First-principles data

When an O vacancy near the interface of monoclinic HfO2(001) on amorphous SiO2 (2.0 Å into the amorphous SiO2 from interface 1, at a site bonded to 2 Si) is calculated with r²SCAN (remark: one site in one model; shallow levels aren't counted; a nearby site is lower; a lower state of another sort isn't counted), the stable charge with the Fermi level at the VBM of monoclinic HfO2 is 2 e and the stable charge with the Fermi level at the CBM of monoclinic HfO2 is 0.00 e.